{"compound": "amorphous SiBCN with 8% H (modelled as Si28B24N54C8H10)", "system": "reaction B-N + HF → B-F + H-N of one molecule with one B-N bond, at one 1.45 Å bond picked for a low transition state and for a low product, with the attacked B bonded to 3 N, and the leaving N to 1 H and 2 B at angles of 104° and 118° to the bond, in the product", "method": "r2SCAN+rVV10", "remark": "the glass is a bond-switching model; the attacked bond doesn't fully break", "partial charge of the attacked boron from Bader analysis [e]": 2.34, "partial charge (Bader) on the leaving N [e]": -1.74, "Bader charge q of the F from the incoming molecule [e]": -0.86, "net Bader charge on the transferring H [e]": 0.45}